Li2SO4·H2O (P21): theory against experiment

Longitudinal speed of sound: lab: 5.45 km/s (single crystal, thickness direction of transducer element) | calculated: r2SCAN 5.26 km/s
Formation energy: lab: -411.57 kcal/mol for Li2SO4(H2O), or -1.7847 eV/atom (formation enthalpy, 298 K) | calculated: vdW-DF-cx -1.677 eV/atom; PBE0 -1.715 eV/atom; r2SCAN+D3 -1.774 eV/atom; MS2 -1.659 eV/atom; RPBE -1.515 eV/atom; PBEsol -1.735 eV/atom; r2SCAN -1.746 eV/atom; r2SCAN+rVV10 -1.777 eV/atom; r2SCAN+D4 -1.773 eV/atom; PBE+D3 -1.69 eV/atom; LDA -1.93 eV/atom; HSE06 -1.714 eV/atom; PBE -1.638 eV/atom; r2SCAN0 -1.787 eV/atom
Density: lab: 2.05 g/cm³ (300 K) | calculated: r2SCAN 2.08 g/cm³; r2SCAN+rVV10 2.15 g/cm³; PBE 1.96 g/cm³; PBEsol 2.062 g/cm³